Calculated properties

Q: What does r2SCAN ΔSCF give for an O atom (bonded to 2 Zr at 2.14 to 2.23 Å, 1 Hf at 2.15 Å and 1 Y at 2.27 Å; bonded to the added Y; 3.8 Å into the orthorhombic Hf0.5Zr0.5O2 from the electrode's outer plane that the polarization points towards) at Y on Hf's site (2.9 Å into the orthorhombic Hf0.5Zr0.5O2 from the electrode's outer plane that the polarization points towards) in a stack of TiN(111)/o-Hf$_{0.5}$Zr$_{0.5}$O$_{2}$/TiN(111) capacitor with 5.6 excess O atoms/nm² (remark: atoms' shifts narrowly missed their lab check; one small model of the interface; the oxide has a head-to-head domain wall; the shift's zero is unsure by a few tenths of an eV)?
A: The O 1s BE shift with respect to the mean pristine orthorhombic Hf$_{0.5}$Zr$_{0.5}$O$_{2}$ line between 3 and 5.5 Å from the metal is 0.02 eV.

Task: estimate the r2SCAN ΔSCF result for an O atom (of a hydroxyl; neighbours Ga at 1.94 Å (which has 4 O), In at 2.13 Å (6 O); H at 0.984 Å; 0.98 Å from the defect) at interstitial H (charge -1; as a hydroxyl; nearest metals Ga at 2.5 Å, In at 2.6 Å, Ga at 2.8 Å, In at 2.9 Å and Ga at 2.9 Å) in a-InGaO (In:Ga = 1:2) (remark: a learned potential made the glass; metals trap two of the electrons, and in HSE06 such forms are almost never as stable as charge +1; includes a lasting rearrangement of the glass; without the cell's charged background, about 0.2 eV higher per unit of positive charge).
Answer: O 1s core-level binding energy shift relative to the O average in the defect-free film 0.53 eV

Q: What does PBEsol ΔSCF on HSE06 geometries give for an O atom (bonded to 1 Si at 1.61 Å and 1 Zr at 1.94 Å with an angle of 136°; 2.8 Å from the defect's centre; 0.4 Å into the amorphous SiO2 from the interface) at an O vacancy (charge 0; 0.3 Å into the amorphous Hf0.5Zr0.5O2 from the interface) in a stack of bilayer of a-Hf$_{0.5}$Zr$_{0.5}$O$_{2}$ on top of a-SiO$_{2}$ (remark: atoms' shifts narrowly missed their lab check; one small model of the interface; includes this model's interface dipole)?
A: The O 1s core-level shift with respect to the mean binding energy in the interior of a-Hf$_{0.5}$Zr$_{0.5}$O$_{2}$ without the defect is 0.13 eV, the ΔE$_{init}$(O 1s) relative to the mean binding energy inside defect-free a-Hf$_{0.5}$Zr$_{0.5}$O$_{2}$ is -0.55 eV and the O 1s CLS, screening part (ref. mean line inside defect-free a-Hf$_{0.5}$Zr$_{0.5}$O$_{2}$) is 0.68 eV.

Q: What does PBEsol ΔSCF on r2SCAN+rVV10 geometries give for an O atom (bonded to O, and to 2 Pt of the surface) of intact adsorbed O2 on clean Pt(111) (coverage 0.94 per nm²) (remark: not checked against measurements)?
A: The O 1s BE shift from O with 2 bonded H neighbors in H$_{2}$O vapor (WF of the adsorbate-free surface added) is -2.41 eV.

Task: estimate the PBEsol ΔSCF on r2SCAN geometries result for hafnium on the germanium site complexed with a germanium monovacancy in alpha-quartz GeO$_{2}$ (charge 0, atom: O with 2 O at 1.41 to 1.50 Å and 1 Hf at 2.74 Å, part of the defect) (remark: such values missed their lab check; less sure, as charge may have moved towards the hole).
Answer: O 1s core-level shift relative to the perfect crystal 3.60 eV

Task: estimate the HSE06 ΔSCF result for an O atom (bonded to 3 Zn at 1.97 to 2.10 Å and 1 In at 2.10 Å; 2.9 Å from the defect's centre; 2.9 Å into the amorphous InGaZn4O7 from the interface) at an O vacancy with added N (charge -1; 2.1 Å into the amorphous InGaZn4O7 from the interface) in a stack of bilayer of a-Al$_{2}$O$_{3}$ on top of a-InGaZn$_{4}$O$_{7}$ (remark: atoms' shifts narrowly missed their lab check; one small model of the interface).
Answer: ΔE$_{B}$(O 1s) relative to the same atom in the defect-free system -0.68 eV

Task: estimate the LAK ΔSCF on r2SCAN geometries result for an O atom (neighbours Ga at 1.82 Å (which has 4 O), Ga at 1.88 Å (4 O), Zn at 1.96 Å (3 O); 2.97 Å from the defect) at an O vacancy (charge 0; the missing O was bonded to 1 In and 2 Zn; nearest metals Zn at 1.8 Å, In at 1.8 Å, Zn at 1.8 Å, In at 3.4 Å and In at 3.4 Å) in amorphous In-Ga-Zn oxide (In:Ga:Zn = 1:3:2) (remark: not checked against measurements; a learned potential made the glass).
Answer: O 1s core-level binding energy shift relative to the O average in the defect-free film 0.21 eV

Q: What does LAK ΔSCF on r2SCAN geometries give for an O atom (neighbours Ga at 1.79 Å (which has 4 O), Ga at 1.89 Å (5 O), In at 2.13 Å (6 O); 3.44 Å from the defect) at an O vacancy holding two H (charge 0; as two H on metals; the missing O was bonded to 1 In, 2 Ga and 1 Zn; nearest metals Ga at 1.7 Å, Zn at 1.8 Å, In at 2.2 Å, Ga at 3.1 Å and In at 3.7 Å) in amorphous multicomponent oxide with In, Ga and Zn cations in a mole ratio of 2:1:1 (remark: not checked against measurements; a learned potential made the glass)?
A: The O 1s core-level binding energy shift relative to the O average in the defect-free film is -0.30 eV.

Q: What does HSE06 ΔSCF on r2SCAN geometries give for an O atom (of a hydroxyl; neighbours Zn at 2.08 Å (which has 5 O), In at 2.10 Å (5 O), Zn at 2.22 Å (4 O); H at 1.016 Å; 1.02 Å from the defect) at interstitial H (charge -1; as a hydroxyl; nearest metals Zn at 2.2 Å, In at 2.4 Å, Zn at 2.4 Å, Zn at 2.7 Å and Zn at 3.0 Å) in amorphous In-Ga-Zn oxide (In:Ga:Zn = 1:1:2) (remark: a learned potential made the glass; it may ionize in a larger cell; metals trap two of the electrons, and in HSE06 such forms are almost never as stable as charge +1; without the cell's charged background, about 0.2 eV higher per unit of positive charge)?
A: The O 1s core-level binding energy shift relative to the O average in the defect-free film is 0.10 eV.

Task: estimate the r2SCAN ΔSCF result for hafnium on the yttrium site complexed with nitrogen on the oxygen site in cubic Y$_{2}$O$_{3}$ (charge 0, on the Y site with 6 O at 2.25 to 2.33 Å, atom: O with 1 Hf at 2.12 Å and 3 Y at 2.33 to 2.38 Å, 2.1 Å from the defect) (remark: such values missed their lab check).
Answer: O 1s core-level shift relative to the perfect crystal 0.20 eV, O 1s initial-state CLS vs. defect-free bulk 0.25 eV and screening contribution to the O 1s binding-energy shift with respect to the pristine crystal -0.05 eV

Task: estimate the HSE06 ΔSCF on r2SCAN+rVV10 geometries result for a surface O atom (bonded to 3 La, and to Al of the adsorbate; 0.8 Å below the adsorbate-free surface's top heavy atom) beside the adsorbed product of the step O-AlEt2* + H2O → O-AlEt(OH)* + C2H6 (earlier: AlEt3 monomer binds at O-H and loses Et as C2H6) on hydroxylated hexagonal La$_{2}$O$_{3}$(0001) surface at a coverage of 10.0 OH nm⁻² (coverage 0.83 per nm²) (remark: its lab check passed, but had no case like this; one of several forms of this termination; the surface is metastable, as it has a lower form; the substrate's O line converged slowly; the product may have lower forms; a little less sure, as it converged slowly).
Answer: O 1s binding energy shift relative to the substrate peak 0.83 eV

Q: What does r2SCAN ΔSCF give for an O atom (neighbours Ga at 1.88 Å (which has 4 O), In at 2.09 Å (6 O), In at 2.28 Å (5 O)) in amorphous multicomponent oxide with In, Ga and Zn cations in a mole ratio of 3:2:1 (defect-free, quenched sample 5) (remark: not checked against measurements; a learned potential made the glass)?
A: The O 1s core-level binding energy shift relative to the O average in the defect-free film is -0.09 eV.

Q: What does PBEsol ΔSCF on HSE06 geometries give for an O atom (bonded to 3 Hf at 2.05 to 2.14 Å; 0.4 Å from the defect's centre; 3.2 Å into the monoclinic HfO2 from the interface) at an O vacancy (charge +2; 3.5 Å into the monoclinic HfO2 from the interface) in a stack of m-HfO$_{2}$(001) on a-SiO$_{2}$ (remark: atoms' shifts narrowly missed their lab check; one small model of the interface; atoms move off their sites; the defect has rebonded away from its first site)?
A: The ΔE$_{B}$(O 1s) relative to the same atom in the defect-free system is 1.06 eV, the O 1s ΔBE, initial-state part (with defect minus without, same atom) is 1.19 eV and the final-state contribution to the O 1s core-level shift relative to the same atom without the defect is -0.13 eV.

Task: estimate the r2SCAN ΔSCF on HSE06 geometries result for an O atom (bonded to 1 Zn at 1.98 Å and 3 In at 2.14 to 2.36 Å; 4.6 Å from the defect's centre; 2.5 Å into the amorphous In3GaZn2O8 from the interface) at an O vacancy (charge +2; 5.2 Å into the amorphous In3GaZn2O8 from the interface) in a stack of bilayer of a-Al$_{2}$O$_{3}$ on top of a-In$_{3}$GaZn$_{2}$O$_{8}$ (remark: atoms' shifts narrowly missed their lab check; one small model of the interface; includes a wider rearrangement of the stack).
Answer: ΔE$_{B}$(O 1s) relative to the same atom in the defect-free system 0.61 eV

Q: What does LAK ΔSCF on r2SCAN geometries give for an O atom (of a hydroxyl; neighbours In at 2.16 Å (which has 5 O), In at 2.36 Å (6 O); H at 0.976 Å; 0.98 Å from the defect) at interstitial H (charge +1; as a hydroxyl; nearest metals In at 2.6 Å, In at 2.6 Å, In at 3.0 Å, In at 3.4 Å and In at 3.4 Å) in a-InGaO (In:Ga = 1:1) (remark: a learned potential made the glass; without the cell's charged background, about 0.2 eV higher per unit of positive charge)?
A: The O 1s core-level binding energy shift relative to the O average in the defect-free film is 1.32 eV.

Q: What does HSE06 ΔSCF on r2SCAN geometries give for an O atom (of a hydroxyl; neighbours Ga at 2.02 Å (which has 4 O), Zn at 2.03 Å (4 O), Zn at 2.24 Å (5 O); H at 0.970 Å; 0.97 Å from the defect) at an O vacancy holding two H (charge +2; as one H on metal and a hydroxyl; the missing O was bonded to 1 Ga and 3 Zn; nearest metals Ga at 1.7 Å, Zn at 2.3 Å, Zn at 2.8 Å, Zn at 3.0 Å and Zn at 3.4 Å) in a-GaZnO (Ga:Zn = 1:2) (remark: a learned potential made the glass; without the cell's charged background, about 0.2 eV higher per unit of positive charge)?
A: The O 1s core-level binding energy shift relative to the O average in the defect-free film is 2.20 eV.